At the HSE06 on r²SCAN geometries level, the recoil ejection of SiF2 from the surface of α-quartz SiO2(0001) with 9.7 geminal silanols per nm², then modified (OH replaced by F: 6.3 per nm²) (kick along the outward normal to the group SiF2 as a whole, which has 2 Si-O bonds to the surface and whose Si lies 1.28 Å below the highest atom, 1.44 nm² cell at 0 K) (remark: not checked against measurements) shows a single-point removal energy of neutral SiF₂ with no geometry optimization of 10.23 eV. According to LAK + Landauer transport, the Σ37 (610)[001] symmetric tilt grain boundary in bcc W (remark: the same calculation in r2SCAN missed its lab check) has an area-specific resistance of 0.834 fΩ m², a ⟨R⟩, average electron reflection probability of 39.4 % and a G/A (Landauer) of 0.4720 ×10¹⁵ S/m². At the ωB97M-V//ωB97X-D3(BJ) level, the gas-phase dissociative ionization e⁻ + 2-C5F8 → CF3CCCF2⁺ + CF3 + 2 e⁻ (parent molecule: octafluoro-2-pentyne) shows a thermochemical threshold at 0 K of 12.19 eV. At the harmonic transition-state theory on r²SCAN+rVV10//rev-vdW-DF2 level, the elementary step Al(N(CH₃)₂)2* + Ta(CH₃)₃Cl₂* → Al(N(CH₃)₂)2Cl* + Ta(CH₃)₃Cl* over Al₃Ta(110) with Al termination (remark: the same calculation in rev-vdW-DF2 missed its lab check on barriers; the program warned about an electronic state) shows a log₁₀(k_−1/s⁻¹), reverse step, per site with θ = 1 for each reacting adsorbate, T = 300 °C of -5.6. At the B2GP-PLYP-D3(BJ)//ωB97X-D3(BJ) level, the electron-induced heterolytic cleavage PtCl(CO) → Pt(CO)⁺ + Cl⁻ in the gas phase (remark: not checked against measurements) shows a thermochemical threshold at 0 K of 8.82 eV. According to PBEsol ΔSCF on r²SCAN geometries, a Zr atom (bonded to 7 O at 2.05 to 2.29 Å; 3.6 Å into the amorphous ZrO2 from the electrode's outer plane) in a stack of sandwich of non-crystalline ZrO₂ between TiN(001) slabs (oxygen content raised by 5.2 atoms per nm²) (remark: atoms' shifts narrowly missed their lab check; one small model of the interface; the oxide's binding energies are probably too high) has a ΔBE (Zr 3d, Fermi-referenced solid minus vacuum-referenced ZrF₄ gas) of -9.33 eV. According to HSE06+rVV10 on r²SCAN+rVV10 geometries, Al (single atom) / free-standing 1L h-BN with tetravacancy (1 N + 3 adjacent atoms missing) (adsorption site, 68-atom periodic sheet) has an energy of the highest occupied state referenced to the atom-side vacuum level of -6.60 eV and an energy of the lowest unoccupied state referenced to the atom-side vacuum level of -4.60 eV. According to r2SCAN, Ru (Fm-3m, #225) has a cell parameter a of 3.785 Å. According to ωB97M-V//ωB97X-D3(BJ), gaseous BCl(OMe)⁻ (anion of: chloro(methoxo)boron) has a spin multiplicity of the ground state of 1. At the r²SCAN+rVV10 level, a 4-atom Ir cluster on bare AlN(10-10) (unreacted with the surface) (remark: this method missed its lab check; a larger cell may hold a lower, longer shape; the flat form isn't level) shows an energy of the heaped or upright form less the flat-lying form of 0.63 eV. According to detailed balance with unit sticking on optB88-vdW//rev-vdW-DF2, SiClI₃* on Si-terminated TiSi₂(021) (C49 phase, cell with a < c < b) (remark: the same calculation in rev-vdW-DF2 missed its lab check on binding energies; some starts fell apart, so it may be short-lived) has a log10 of the thermal desorption rate constant k_des in s⁻¹ at 200 °C of 10.3, a log10 of the thermal desorption rate constant k_des in s⁻¹ at 300 °C of 11.4 and a log10 of the thermal desorption rate constant k_des in s⁻¹ at 400 °C of 12.2. According to r²SCAN+rVV10, ZnO (wurtzite), Ca content 25% of cation sites (cell and ions relaxed to zero stress, one Zn₃₆Ca₁₂O₄₈ SQS cell, single ferroelectric domain) (remark: not checked against measurements) has an elastic tensor component C11 of 172 GPa, an elastic tensor component C12 of 117 GPa, an elastic tensor component C13 of 102 GPa, an elastic tensor component C33 of 136 GPa and an elastic tensor component C44 of 34 GPa. At the r²SCAN-D4//ωB97X-D3(BJ) level, the gas-phase dissociative electron attachment e⁻ + SiH(OMe) → Si(OMe) + H⁻ (remark: not checked against measurements) shows a thermochemical threshold at 0 K of 2.35 eV. According to one-shot HSE06 on r²SCAN+rVV10 orbitals and geometries, a free-standing (001) film of 6 cation layers cut from polar orthorhombic (Pca21) HfO2 (polar axis c, with 1 × (O replaced by N on the positive face and O replaced by F on the negative face) per 26 Å² cell) (remark: not checked against measurements; the k-mesh can miss a band edge) has an electron affinity (EA) based on the bulk conduction band edge, on the face with positive polarisation charge of 1.91 eV and an electron affinity from the bulk CBM at the negative polar surface of 2.24 eV. At the r2SCAN level, an O atom (bonded to 1 In, 1 Ga and 2 Zn; 3.51 Å from the defect) at interstitial H (charge +1; as a hydroxyl; nearest metals In at 2.6 Å, In at 2.6 Å, Ga at 2.8 Å, Zn at 3.1 Å and In at 3.1 Å) in reduced-density amorphous InGaZnO₄ (ρ = 5.53 g cm⁻³) (remark: such values missed their lab check; a learned potential made the glass; includes a lasting rearrangement of the glass) shows a C_Q(¹⁷O) of 3.15 MHz and an asymmetry parameter of the nuclear quadrupole interaction of 0.88. According to ωB97X-D3(BJ), the gas-phase silylation reaction MoCl₅ + SiHCl₃ → Mo(SiCl₃)Cl₄ + HCl has an entropy change of the reaction at 298 K and 1 bar of -27.1 J/(mol K) and a ΔZPE_rxn of -5.7 kJ mol⁻¹. According to scalar-relativistic LDA, an isolated pair of neutral Sc and Zr atoms (lowest electronic state found, relative to the separate atoms) (remark: not checked against measurements) has an interaction energy at a separation of 0.6 Å of 840.8 eV, an interaction energy at a separation of 0.7 Å of 508.3 eV, an interaction energy at a separation of 0.8 Å of 309.8 eV, an interaction energy at a separation of 0.9 Å of 188.8 eV, an interaction energy at a separation of 1 Å of 119.0 eV and an interaction energy at a separation of 1.1 Å of 75.13 eV. According to HSE06 on r²SCAN+rVV10 geometries, polar orthorhombic Hf₀.₅Zr₀.₅O₂ whose cation sites are 6.25% Y and 6.25% Sc, with 3.12% of the O sites vacant to compensate (zero stress, single Hf₁₄Zr₁₄Y₂Sc₂O₆₂ SQS, lowest-energy unconstrained switching path found, 32 f.u. reversed) (remark: not checked against measurements; the polar phase is strongly distorted; its saddle is one of uniform reversal) has a ferroelectric switching barrier of 16.8 meV per formula unit. According to ωB97M-V/SMD//B3LYP-D4 with 12 explicit outer waters, aqueous F⁻ association ([BiF(H₂O)₇]²⁺ + F⁻ = [BiF₂(H₂O)₅]⁺ + 2 H₂O) (remark: this method missed its lab check; the method's mean absolute error on like measurements is 1.8 log units) has a log10 of the complex formation constant at 25 °C of 3.1 and a standard free energy of reaction (ΔG°_r, 25 °C) of -17.4 kJ mol⁻¹. According to PBEsol, polar orthorhombic (Pca21) Hf₀.₅Zr₀.₅O₂ with Al on 6.25% of the cation sites and compensating vacancies on 1.56% of the O sites (biaxially strained (-3%) (001) film, one Hf₁₅Zr₁₅Al₂O₆₃ special quasi-random supercell, monodomain state, direction 1 the long axis and direction 3 the polar axis, with P measured from fluorite) (remark: not checked against measurements) has a stress-form piezoelectric constant (e33) of -0.07 C/m2, a stress-form piezoelectric constant (e31) of -0.12 C/m2, a stress-form piezoelectric constant (e32) of -1.53 C/m2, a stress-form piezoelectric constant (e15) of 0.11 C/m2 and a stress-form piezoelectric constant (e24) of 1.07 C/m2. At the B2GP-PLYP-D3(BJ)//ωB97X-D3(BJ) level, gaseous GeCl (name: chlorogermylidyne radical) (remark: not checked against measurements) shows a first vertical ionization energy of 7.44 eV, an IP_ad of 7.34 eV, an EA_v of 1.07 eV, an adiabatic electron affinity of 1.24 eV and an anion vertical detachment energy of 1.38 eV. At the HSE06 level, interstitial hydrogen near the Si(001)/SiO₂ interface (model 3) (Δz = 8.3 Å into Si from interface 1, 2 Si bonded in the +1 state, 1 Si in the -1 state) (remark: one site in one model; shallow levels aren't counted) shows a charge state of lowest formation energy with E_F at the silicon valence band edge of 1 e and a stable charge state with the Fermi level at the conduction band minimum of Si of -1 e. According to RPBE//rev-vdW-DF2, the conversion of adsorbed MoOCl₄ and adsorbed SiCl₃ into adsorbed MoOCl₃ and adsorbed SiCl₄ on Si-terminated Mo₃Si(110) (remark: this method puts whole depositions too far uphill) has an energy change of the surface reaction, each species adsorbed on its own of 0.59 eV. At the r²SCAN + a wind-force scattering model level, the impurity-diffusion jump of one germanium atom into a neighboring molybdenum vacancy in Mo (Im-3m, #229) (jump vector (0.5, 0.5, 0.5) in fractional coordinates, jump length 2.73 Å) (remark: this method missed its lab check; its sign is often wrong in transition metals) shows an electron-wind coefficient K = Z*_wind ρ for current along the jump (negative for a push along the electron flow) of 64 μΩ-cm. At the r2SCAN level, an O atom (neighbours Ga at 1.87 Å (which has 3 O), Ga at 1.88 Å (5 O), Ga at 1.94 Å (5 O); 3.18 Å from the defect) at an O vacancy (charge +1; the missing O was bonded to 1 In and 3 Ga; nearest metals Ga at 1.9 Å, Ga at 2.2 Å, Ga at 2.3 Å, In at 2.5 Å and Ga at 3.4 Å) in amorphous In-Ga mixed oxide with a molar In-to-Ga ratio of 1:5 (remark: a learned potential made the glass; this form is never the stable one in HSE06) shows a s-channel spin population in the atom's projector augmented-wave sphere of 0.008 electrons and a n_p↑ − n_p↓ within the atomic PAW sphere of 0.039 electrons. At the r²SCAN+rVV10 level, the reaction H(g) → H(surface) on H-covered Cu(110) at a coverage of 8.4 H atoms/nm², starting from the clean surface (0.72 nm² surface cell) (remark: this method missed its lab check) shows an average ΔE of reaction over the coverage range from zero to the present coverage of -2.64 eV. At the PBE0-D3(BJ)//ωB97X-D3(BJ) level, the gas-phase dissociation InEtCl2 → InEtCl + Cl (remark: not checked against measurements) shows a bond dissociation energy at 0 K of 3.82 eV. At the r²SCAN molecular dynamics level, a knocked-on silicon atom in Si (Fd-3m, #227) (one simulation of a primary knock-on atom with 4 bonds to silicon, 0 K cell of 144 atoms, launched with 13.1 eV roughly 3° off [111] and 3° from head-on toward a bonded neighbor, launch line passing 0.1 Å from the silicon atom 2.4 Å ahead) shows an E_kin of the PKA at 36.44 fs of 0.98 eV, an E_kin of the PKA at 55.87 fs of 0.35 eV and an E_kin of the PKA at 84.31 fs of 0.03 eV. According to HSE06, a vacant Si site near the boundary between Si₄O₅N₂ and a Si(001) substrate (in Si, 5.0 Å from interface 2, site coordinated by 4 Si, E_F at the Si VBM, chemical potential referenced to Si) (remark: one site in one model; not checked against measurements) has a formation energy, charge state +2 of 3.05 eV and a formation energy, charge state +1 of 2.92 eV. According to r²SCAN + dilute-defect thermodynamics with r²SCAN vibrations, a Ru-on-Al antisite (RuAl) in RuAl (Pm-3m, #221) (remark: not checked against measurements; uses lower magnetic states in which it wasn't relaxed) has a log10 c_eq (per lattice site) at 400 °C, stoichiometric composition of -6.7, a log₁₀ of the thermal-equilibrium defect concentration per lattice site at 400 °C for an 0.2 at.% Al excess of -10.6 and a log₁₀ of the thermal-equilibrium defect concentration per lattice site at 400 °C for an 0.2 at.% Ru excess of -2.7. According to rev-vdW-DF2, the reaction Sc(acac)3(g) + 3 [Al(N(CH3)2)3]2(g) → Al3Sc(s) + 3 Al(N(CH3)2)2(acac)(g) + 12 CH3NCH2(g) + 6 H2(g) (acac: acetylacetonate) (remark: this method missed its lab check, putting depositions too far uphill) has a reaction energy from total electronic energies of 21.54 eV, a ΔG_rxn (200 °C, each gas at 1 bar) of 6.25 eV, a ΔG_rxn (300 °C, each gas at 1 bar) of 3.56 eV and a ΔG_rxn (400 °C, each gas at 1 bar) of 0.86 eV. At the HSE06 on r²SCAN geometries level, the prismatic-plane stacking fault on (11-20) in InAs (P6₃mc, #186) (1/2[1-101] shift, periodic faults 30 Å apart) (remark: not checked against measurements; the cell has little or no gap; a shift away from the gap comes only from the repetition) shows a calculated band gap reduction of 0.023 eV, a valence band maximum relative to that of the perfect crystal of 0.041 eV and a conduction band minimum relative to that of the pristine bulk of 0.018 eV.